DFT results

amorphous gallium-zinc oxide (1:1 Ga:Zn), O atom (of a hydroxyl; neighbours Ga at 1.83 Å (which has 4 O), Ga at 1.92 Å (5 O); H at 1.013 Å; 1.01 Å from the defect) at interstitial H (charge +1; as a hydroxyl; nearest metals Zn at 2.5 Å, Ga at 2.5 Å, Ga at 2.5 Å, Ga at 2.6 Å and Zn at 2.8 Å), 1 eV broadening, energy scale calibrated to ZnO's measured peak by r²SCAN with half a core hole (remark: not checked against measurements; a learned potential made the glass; includes a lasting rearrangement of the glass) → absolute height of the 1st of 2 peaks in the oxygen K-edge absorption spectrum 1.02 Mb, O K-edge absorption cross section at the 2nd of 2 peaks 1.31 Mb